{"formula": "AlCu", "sg": "R-3m", "case": "(11-20) surface, 9.7 Å film", "xc": "PET-MAD-S 1.6 (machine-learned potential)", "surface energy [J/m2]": 1.4}
{"formula": "(110) CaF2-type platinum dialuminide surface", "case": "10.5 Å film", "xc": "PET-MAD-S 1.6 (machine-learned potential)", "surface energy [J/m2]": 1.4}
{"formula": "In2PAs", "sg": "P3m1", "case": "(11-20) surface, 4.2 Å film", "xc": "BLYP", "remark": "doubtful: it includes the strain energy of another functional's geometry", "surface energy [J/m2]": 0.2}
{"formula": "NiAl (nickel monoaluminide)", "sg": "R-3m, no. 166", "case": "(11-20) surface plane, 5.4 Å film", "xc": "PET-OMat-S (machine-learned potential)", "surface energy [J/m2]": 1.6}
{"formula": "(10-10) wurtzite indium monoarsenide surface", "sg": "P63mc, no. 186", "case": "3.7 Å film", "measured": "InAs (F-43m): surface energy 0.43 J/m² (single crystal, (110) face, indentation)", "xc": "PET-OMAD-S (machine-learned potential)", "surface energy [J/m2]": 0.4}
{"formula": "SnSi2CGe2", "sg": "P3m1", "case": "(11-20) surface, 3.8 Å film", "xc": "MACE-MPA-0 (machine-learned potential)", "surface energy [J/m2]": 0.8}
{"formula": "β-Nb2N", "sg": "P-31m", "case": "(11-20) surface, 5.2 Å film", "xc": "LDA", "surface energy [J/m2]": 3.3}
{"formula": "(11-20) IrCu surface", "sg": "P-6m2, no. 187", "case": "6.6 Å film", "xc": "PBE", "remark": "doubtful: it includes the strain energy of another functional's geometry", "surface energy [J/m2]": 2.1}